Simulation summary

According to rev-vdW-DF2, the transfer of the trimethylenemethane ligand from adsorbed Ru(tmm)(CO) to the Ru(10-15) surface to leave adsorbed Ru(CO) (tmm: trimethylenemethane) has a Ru-C separation at the saddle point for the dissociating bond of 3.11 Å, a ν‡ (magnitude of the imaginary frequency, fixed slab) of 110 cm-1, a q_Bader(ads) at the TS of -0.75 e and a ΔZPE‡ (forward) of -0.09 eV.